| compound | space group | method | result |
|---|---|---|---|
| Ti2NiB2 | Cmmm | r²SCAN+rVV10, from the Fermi surface | mean plasma frequency 4.12 eV |
| BaCa2O3 | P-3m1 | Boltzmann equation in r²SCAN | fractional contribution of intermode tunnelling to κph at T = 300 K from the phonon Boltzmann equation in r2SCAN 7.39 %; ratio of maximum to minimum directional lattice thermal conductivity at 300 K from the Boltzmann transport equation with the r2SCAN functional 1.32; smallest eigenvalue of the κL tensor at 300 K (r2SCAN-BTE) 3.28 W/mK; ⟨Γ/ω⟩ (phonon BTE, r2SCAN, 300 K) 3.47 %; directionally averaged lattice thermal conductivity κL at 300 K from the r2SCAN phonon BTE 3.98 W/mK; isotropically averaged lattice contribution to the thermal conductivity for a crystallite size of 20 nm at 300 K (DFT, r2SCAN) 2.36 W/mK |